Simulation summary

Task: estimate the r²SCAN+rVV10 result for BiCdO2Cl (space group P2_1/m).
Answer: CBM effective mass 0.70 mₑ

Task: estimate the r2SCAN result for BaSrZn2O2Se2 (space group P3m1).
Answer: CBM effective mass 0.23 mₑ

Task: estimate the r²SCAN+rVV10 result for KLaSiS4 (space group P2_1).
Answer: CBM effective mass 1.60 mₑ

Q: What does r²SCAN+rVV10 give for Sn2As2Te5 (space group P-3m1)?
A: The CBM effective mass is 0.11 mₑ.

Q: What does r2SCAN give for K3LiCu2F9 (space group P-3m1)?
A: The CBM effective mass is 15.00 mₑ.

Q: What does r2SCAN give for Pd2P2O7 (space group C2/c)?
A: The CBM effective mass is 1.50 mₑ.

Task: estimate the r²SCAN+rVV10 result for Rb3SiTe3 (space group C2/m).
Answer: CBM effective mass 0.61 mₑ

Task: estimate the r2SCAN result for BaCrIO6 (space group P312).
Answer: CBM effective mass 1.10 mₑ

Q: What does r2SCAN give for NaBiS2 (space group R-3m)?
A: The CBM effective mass is 0.29 mₑ.

Q: What does r²SCAN+rVV10 give for SrIn2I4 (space group C2/m)?
A: The CBM effective mass is 0.53 mₑ.

Task: estimate the r2SCAN result for Cs2BaPbF6 (space group Fm-3m).
Answer: CBM effective mass 0.94 mₑ

Task: estimate the r²SCAN+rVV10 result for Sr2Zn2Sb3 (space group C2/m).
Answer: CBM effective mass 0.26 mₑ

Q: What does r²SCAN+rVV10 give for ZnIBr2 (space group P1)?
A: The CBM effective mass is 4.70 mₑ.

Task: estimate the r²SCAN+rVV10 result for K2ZrI2Cl4 (space group I4/mmm).
Answer: CBM effective mass 1.70 mₑ

Task: estimate the r²SCAN+rVV10 result for C24H32FeN2O10 (space group P-1).
Answer: CBM effective mass 3.70 mₑ

Task: estimate the r²SCAN+rVV10 result for KAcSeS (space group R3m).
Answer: CBM effective mass 0.58 mₑ

Task: estimate the r²SCAN+rVV10 result for AgBiO2 (space group P21/m).
Answer: CBM effective mass 0.48 mₑ

Task: estimate the r2SCAN result for Na2Mg2FeH8 (space group Pbam).
Answer: CBM effective mass 1.10 mₑ

Q: What does r2SCAN give for TmAc2ScS6 (space group P2_1/c)?
A: The CBM effective mass is 1.10 mₑ.

Q: What does r2SCAN give for Sr2TeO5 (space group Cmcm)?
A: The CBM effective mass is 0.60 mₑ.

Q: What does r²SCAN+rVV10 give for Ag3Br2Cl3 (space group Cm)?
A: The CBM effective mass is 0.93 mₑ.

Task: estimate the r²SCAN+U result for AuU(PO4)2 (space group C2/m).
Answer: CBM effective mass 5.30 mₑ

Q: What does r²SCAN+U give for FeSnF4 (space group P2_1/c)?
A: The CBM effective mass is 0.64 mₑ.

Q: What does r²SCAN+U give for PbNi2GeO6 (space group R3)?
A: The CBM effective mass is 0.29 mₑ.

Task: estimate the r²SCAN+rVV10 result for Rb2NaCdCl5 (space group Cmc2_1).
Answer: CBM effective mass 0.52 mₑ

Q: What does r²SCAN+U give for Zn3CoO4 (space group Pmn2_1)?
A: The CBM effective mass is 0.26 mₑ.

Q: What does r²SCAN+rVV10 give for (NH4)2Nd2(CO3)(C2O4)3·2H2O (space group P-1)?
A: The CBM effective mass is 11.00 mₑ.

Task: estimate the r2SCAN result for Ra2NpPuO6 (space group Fm-3m).
Answer: CBM effective mass 7.00 mₑ

Task: estimate the r2SCAN result for SrCa5S6 (space group C2/m).
Answer: CBM effective mass 0.43 mₑ

Q: What does r²SCAN+rVV10 give for Cs4As2S5 (space group Cm)?
A: The CBM effective mass is 1.30 mₑ.

Q: What does r²SCAN+U give for Tl3Zn2VF9 (space group P-3m1)?
A: The CBM effective mass is 0.49 mₑ.

Task: estimate the r2SCAN result for NaAgZn2F6 (space group C2/c).
Answer: CBM effective mass 0.53 mₑ